DFT results

Q: What does PET-OMat-S (machine-learned potential) give for Hg₂Cd₃S₂Se₃ (R3m)?
A: The shear modulus (Hill average) is 15.35 GPa, the Young's modulus (Hill average) is 41.41 GPa, the Poisson's ratio (Hill average) is 0.349, the longitudinal speed of sound in a polycrystal is 3.316 km/s, the transverse speed of sound in a polycrystal is 1.598 km/s and the elastic Debye temperature is 174.7 K.

Task: estimate the PBE result for InGaPAs (P3m1).
Answer: lowest optical phonon at the zone centre (negative if imaginary) 52.13 cm⁻¹

Q: What does PBEsol give for TiCrAlC (P3m1) (at a pressure of 2 GPa)?
A: The density of states within about 0.4 eV of the Fermi level is 0.612 states/eV per atom.

Q: What does LDA give for Cd2ZnS2Se (P3m1) (+1.5% biaxial strain in the (0001) plane)?
A: The mean electron mass is 0.09 m_e.

Task: estimate the TPSS result for Ge₂HfTiO₆ (Fm-3m) (in the unit cell of Sn₂HfTiO₆).
Answer: computed smallest direct gap 1.696 eV

Q: What does LDA give for MgPb₄Se₃Te₂ (Cm)?
A: The hole mass (harmonic mean over directions) is 0.197 m_e.

Q: What does PBEsol give for LuScAl2O6 (I-42m)?
A: The volume is 9.5 Å³/atom.

Q: What does PBE give for Pr₂V₃Cu₉P₇ (Pm)?
A: The lattice constant a is 9.541 Å, the lattice constant b is 3.801 Å, the lattice constant c is 9.556 Å and the β of the conventional cell is 119.8 °.

Q: What does PBEsol give for Hg₂PF (R3m) (at a pressure of 1.5 GPa)?
A: The change in volume is -4.009 %.

Q: What does r2SCAN give for Y₂ScInN₄ (R-3m)?
A: The bulk modulus is 181 GPa.

Task: estimate the r2SCAN result for ScRuCd₂ (Fm-3m) (in the unit cell of ScRuGa₂).
Answer: density of states within about 0.2 eV of the Fermi level 0.947 states/eV per atom and mean Fermi velocity 3.694 10⁵ m/s

Task: estimate the PBE result for WMo (Ama2) (+1.2% biaxial strain in the (010) plane).
Answer: volume 16.3 Å³/atom

Task: estimate the PBEsol result for RuSi₂ (Fm-3m) (in the unit cell of CoSi₂).
Answer: mean distance to the nearest neighbour 2.306 Å and mean distance from the Ru site to its 8 nearest neighbours 2.306 Å

Q: What does PBEsol give for Au₃In₃N₂P₂ (P4mm)?
A: The density of states within about 0.2 eV of the Fermi level is 0.307 states/eV per atom.

Task: estimate the PBE result for KNaCoF₄ (Fmm2).
Answer: energy of formation -2.28 eV/atom

Q: What does LDA give for an ultrathin sheet of MgSn₂O₃ (εxx = +4%, other strain components zero, x ∥ shortest lattice vector)?
A: The mean distance to the nearest neighbour is 2.053 Å, the height between the outermost atoms is 2.323 Å, the shortest distance from O to its first shell of neighbours is 1.972 Å and the longest distance from O to its first shell of neighbours is 2.257 Å.